DFT results

## monoclinic BaNi<sub>2</sub>Sn<sub>2</sub> (C2/m)
r2SCAN+rVV10 results
ρ: 7.17 g/cm3
ΔE vs. competing phases: 38 meV atom⁻¹
atomisation energy per atom: 4.23 eV per atom
density of states at the Fermi level: 0.53 per eV per atom

## orthorhombic BeCuGaSe<sub>3</sub> (C222<sub>1</sub>)
HSE results
theoretical smallest direct gap: 2.15 eV
theoretical E<sub>gap</sub> with SO coupling: 2.08 eV

## tetragonal Hf<sub>2</sub>Mn<sub>3</sub>Ta (100) surface (P4/mmm), without spin polarization
r²SCAN results
surface formation energy: 3.00 J/m^2

## monoclinic AgCd<sub>15</sub>O<sub>8</sub>Te<sub>8</sub> (C2)
r²SCAN results
remark: the magnetic order is undecided
maximum local moment m<sub>max</sub>: 0.18 μB
magnetization: 0.02 T
energetic preference for ferromagnetism over the lowest-lying alternative ordering: 0.0 meV per magnetic atom

## wadsleyite (magnesium orthosilicate), interstitial Al
r²SCAN results
remark: with one Si atom pushed out of its site, may include the filling of a band
intercalation voltage for one added Al atom: -2.06 V

## monoclinic Ir<sub>16</sub>Si<sub>15</sub>Zn (Cm), dilute-limit Zn incorporation
r²SCAN results
remark: with the Zn on Ir
dopant solution energy: 0.25 eV
enthalpy of solution of the dopant at saturation: 0.40 eV
solute misfit volume ΔV: 2.1 Å3
solute-vacancy binding energy: -0.35 eV

## Ba3V2S8 (R-3m)
r2SCAN+rVV10 results
ρ: 3.81 g/cm3
ΔE vs. competing phases: -19 meV atom⁻¹
atomisation energy per atom: 4.87 eV per atom

## monoclinic Cs<sub>2</sub>Se<sub>3</sub>Sn (010) surface (C2/m)
r2SCAN+rVV10 results
surface formation energy: 0.20 J/m^2

## monoclinic Ca<sub>2</sub>O<sub>8</sub>W<sub>3</sub> (Cm)
r2SCAN+U results
V/N: 12.6 Å³/atom

## orthorhombic N<sub>6</sub>WZr<sub>3</sub> (Cmc2<sub>1</sub>)
r²SCAN results
ρ: 7.20 g/cm3
atomisation energy per atom: 6.80 eV per atom

## Ag18CuN6Se5O18 (P3)
r²SCAN results
net magnetic moment μ: 0.06 μB per atom

## SrNi2Ge (P63/mmc), species: Sr
r²SCAN results
energy to give off solid Sr: 0.57 eV per Sr atom
weight loss as strontium in the first decomposition step: 21.0 %

## wurtz-stannite Cu<sub>2</sub>MgS<sub>4</sub>Si, wavelength: 589
HSE06 with independent particles results
absorption coefficient α at λ = 589 nm from the HSE06 band structure: 0 per μm
electronic contribution to the relative permittivity from HSE06 bands at the independent-particle level: 5.36
Abbe value based on the HSE06 electronic structure: 17.4

## Y3Al4 (Immm)
r²SCAN results
ρ: 3.86 g/cm3
ΔE vs. competing phases: 26 meV atom⁻¹
atomisation energy per atom: 4.33 eV per atom
density of states at the Fermi level: 0.48 per eV per atom

## BaCuSiTe3 (Pc)
r2SCAN+rVV10 results
rigidity modulus: 15 GPa
elastic modulus (E): 37 GPa

## Nb2Ni3Ga (P63/mmc), (10-13) surface, slab: large
RPBE results
energy of hydrogen adsorption with the revised Perdew–Burke–Ernzerhof (RPBE) functional: -0.622 eV

## hexagonal ditantalum nitride (11-21) surface (P-31m)
r²SCAN results
surface formation energy: 2.44 J/m^2

## tetragonal BaBi<sub>2</sub>Zn (I4/mmm)
GGA-PBEsol results
bulk modulus B<sub>0</sub>: 37 GPa

## hexagonal Al<sub>2</sub>CoHf<sub>6</sub> (11-20) surface (P-62m), without spin polarization
r²SCAN results
surface formation energy: 1.96 J/m^2

## triclinic As<sub>2</sub>CaP (P-1)
r²SCAN results
ΔE vs. competing phases: 25 meV atom⁻¹
atomisation energy per atom: 3.48 eV per atom
density of states at the Fermi level: 0.01 per eV per atom

## cubic ordered In<sub>0.875</sub>Al<sub>0.125</sub>As (F-43m)
HSE results
V/N: 27.7 Å³/atom

## monoclinic CaCoO<sub>3</sub> (C2/m)
r²SCAN results
theoretical energy band gap: 0.17 eV

## tetragonal Co<sub>2</sub>FeMn (001) surface (P4/mmm)
r²SCAN results
surface formation energy: 2.65 J/m^2

## orthorhombic NbSi (111) surface (Cmcm)
BEEF-vdW, on RPBE's structures results
H adsorption energy (BEEF-vdW): 0.11 eV
N adsorption energy (BEEF-vdW): -0.57 eV
difference in adsorption energies ΔE<sub>ads</sub>(H) − ΔE<sub>ads</sub>(N) at the BEEF-vdW level: 0.68 eV

## Gd8Al7SiO24 (P-1), (20-3) surface
r²SCAN results
E<sub>vac</sub> − E<sub>F</sub>: 2.46 eV

## perovskite gadolinium scandate
r2SCAN (on a learned potential's structures, which DFT didn't relax again where its forces were small, with any size correction from that potential's own relaxations) results
migration energy E<sub>m</sub> of Cu_i along the easiest route: 0.366 eV

## orthorhombic CuNiSc (Imma)
r²SCAN results
rigidity modulus: 61 GPa
elastic modulus (E): 160 GPa

## orthorhombic Ca<sub>24</sub>NiO<sub>36</sub>Sc<sub>12</sub> (Pmmm), without spin polarization
r²SCAN results
heat of formation: -3.03 eV per atom

## cubic InOTi<sub>3</sub> (Pm-3m)
r²SCAN results
heat of formation: -1.25 eV per atom

## monoclinic O<sub>11</sub>Sr<sub>4</sub>Zr<sub>4</sub> (Pm), interstitial Br
r²SCAN results
relaxation volume of one Br interstitial: 19.1 Å3
M<sub>tot</sub>(host cell + one Br atom) − M<sub>tot</sub>(host cell): 0.00 μB

## Fe13Ge2 (C2/m)
r²SCAN results
ρ: 8.09 g/cm3
ΔE vs. competing phases: -2 meV atom⁻¹
atomisation energy per atom: 4.62 eV per atom
density of states at the Fermi level: 0.51 per eV per atom

## tetragonal In<sub>6</sub>PrPt<sub>2</sub>Sn (I4/mmm)
r2SCAN+rVV10 results
rigidity modulus: 38 GPa
elastic modulus (E): 99 GPa